Q: What does HSE06 give for C on S's site next to C on S's site in 2H-WS2 in P63/mmc?
A: The complex binding energy for E_F at the VBM (positive if bound) is 0.70 eV, the complex binding energy for E_F at midgap (positive if bound) is 0.65 eV, the complex binding energy for E_F at the CBM (positive if bound) is 0.33 eV and the complex binding energy for neutral defects (positive if bound) is 0.70 eV.